We ran derived from ABINIT (r²SCAN) and from harmonic phonons (PBEsol) on copper(III) fluoride (R-3c) and found that its ρc_v (PBEsol, harmonic, 298 K) is 3.13 MJ/(m³·K).
When NaSmNiO4 (I4mm) is calculated with derived from VASP (r²SCAN) and from harmonic phonons (PBEsol), the ρc_v (PBEsol, harmonic, 298 K) is 2.96 MJ/(m³·K).
We ran derived from VASP (r²SCAN) and from harmonic phonons (PBEsol) on Sm2CuCoO6 (R-3) and found that its ρc_v (PBEsol, harmonic, 298 K) is 3.10 MJ/(m³·K).
We ran derived from our DFT code (r²SCAN) and from harmonic phonons (PBEsol) on Gd2NpO6 (Immm) and found that its ρc_v (PBEsol, harmonic, 298 K) is 2.62 MJ/(m³·K).